DFT results

When diffusion of the Zn<sub>Cu</sub>-V<sub>Cu</sub> complex in fcc Cu (path: the lowest for long-range travel) is calculated with GGA-PBEsol (remark: a rival form or path lies close; this method missed its lab check), the migration barrier at a hydrostatic volume change of -1.5% is 0.844 eV, the migration barrier at a hydrostatic volume change of +1.5% is 0.795 eV, the migration barrier at -2% biaxial strain in the (111) plane in the most favourable orientation is 0.859 eV, the migration barrier at +2% biaxial strain in the (111) plane in the most favourable orientation is 0.762 eV, the migration barrier at -1% strain under uniaxial stress along [100] in the most favourable orientation is 0.791 eV and the migration barrier at +1% strain under uniaxial stress along [100] in the most favourable orientation is 0.763 eV. When interstitial helium diffusion in MnP-type NiSi (path: the lowest for long-range travel along one line) is calculated with GGA-PBEsol (remark: not checked against measurements), the migration barrier at a hydrostatic volume change of -1.5% is 1.122 eV, the migration barrier at a hydrostatic volume change of +1.5% is 1.005 eV, the migration barrier at -2% biaxial strain in the (001) plane is 1.091 eV, the migration barrier at +2% biaxial strain in the (001) plane is 0.988 eV, the migration barrier at -1% strain under uniaxial stress along [100] is 1.086 eV and the migration barrier at +1% strain under uniaxial stress along [100] is 1.039 eV.